Task: estimate the DFT-PBEsol result for randomly located aluminum vacancy defects (V_Al) in Ni3Al (space group Pm-3m) (2.9 per 100 lattice sites, i.e. 12% of the Al sublattice, ferromagnetic initialization).
Answer: shortest distance from Al to the nearest Al 3.40 Å, shortest distance from Al to the nearest Ni 2.43 Å and shortest distance from Ni to the nearest Ni 2.36 Å